tungsten diphosphide [Cmc21, orthorhombic]
functional: r²SCAN
W 5d PDOS at EF (states/eV/W atom): 0.38
P 3p PDOS at EF (states/eV/P atom): 0.049

CaLaNi6Pd2B2 [P6/mmm, hexagonal]
functional: r²SCAN
Ca 3d PDOS at EF (states/eV/Ca atom): 0.088
La 5d PDOS at EF (states/eV/La atom): 0.21
La 4f PDOS at EF (states/eV/La atom): 0.034
Ni 3d PDOS at EF (states/eV/Ni atom): 0.21
Pd 4d PDOS at EF (states/eV/Pd atom): 0.15
B 2p PDOS at EF (states/eV/B atom): 0.14

TiAu3Zn [C2/m, monoclinic]
functional: r²SCAN
Ti 3d PDOS at EF (states/eV/Ti atom): 1.06
Au 5d PDOS at EF (states/eV/Au atom): 0.083
Zn 3d PDOS at EF (states/eV/Zn atom): 0.004

La2RhGe2 [C2/m, monoclinic]
functional: r²SCAN
La 5d PDOS at EF (states/eV/La atom): 0.62
La 4f PDOS at EF (states/eV/La atom): 0.088
Rh 4d PDOS at EF (states/eV/Rh atom): 0.60
Ge 4s PDOS at EF (states/eV/Ge atom): 0.018
Ge 4p PDOS at EF (states/eV/Ge atom): 0.51

Y3RhGa3Si2 [P-62m, hexagonal]
functional: r²SCAN
Y 4d PDOS at EF (states/eV/Y atom): 0.38
Rh 4d PDOS at EF (states/eV/Rh atom): 0.19
Ga 4s PDOS at EF (states/eV/Ga atom): 0.009
Ga 4p PDOS at EF (states/eV/Ga atom): 0.12
Si 3p PDOS at EF (states/eV/Si atom): 0.071

La8Rh3IrAu4 [R-3m]
functional: r²SCAN
La 5d PDOS at EF (states/eV/La atom): 0.54
La 4f PDOS at EF (states/eV/La atom): 0.060
Rh 4d PDOS at EF (states/eV/Rh atom): 0.078
Ir 5d PDOS at EF (states/eV/Ir atom): 0.080
Au 5d PDOS at EF (states/eV/Au atom): 0.029

SrAgIn4 [Cmcm, orthorhombic]
functional: r²SCAN
Sr 4d PDOS at EF (states/eV/Sr atom): 0.30
Ag 4d PDOS at EF (states/eV/Ag atom): 0.046
In 5s PDOS at EF (states/eV/In atom): 0.084
In 5p PDOS at EF (states/eV/In atom): 0.26

Co2RuGa4 [I4/mmm, tetragonal]
functional: r²SCAN
Co 3d PDOS at EF (states/eV/Co atom): 0.39
Ru 4d PDOS at EF (states/eV/Ru atom): 0.32
Ga 4s PDOS at EF (states/eV/Ga atom): 0.006
Ga 4p PDOS at EF (states/eV/Ga atom): 0.13

SrNb7O9 [P4/mmm, tetragonal]
functional: r²SCAN
Sr 4d PDOS at EF (states/eV/Sr atom): 0.030
Nb 4d PDOS at EF (states/eV/Nb atom): 0.46
O 2p PDOS at EF (states/eV/O atom): 0.037

Cs6AuH4 [Cmcm, orthorhombic]
functional: r2SCAN+rVV10
Au 5d PDOS at EF (states/eV/Au atom): 0.005
H 1s PDOS at EF (states/eV/H atom): 0.039

Pd3Pt4Sn [Pmma]
functional: r²SCAN
Pd 4d PDOS at EF (states/eV/Pd atom): 0.87
Pt 5d PDOS at EF (states/eV/Pt atom): 0.93
Sn 5s PDOS at EF (states/eV/Sn atom): 0.11
Sn 5p PDOS at EF (states/eV/Sn atom): 0.20

VRh3 [P63/mmc, hexagonal]
functional: r²SCAN
V 3d PDOS at EF (states/eV/V atom): 0.50
Rh 4d PDOS at EF (states/eV/Rh atom): 0.52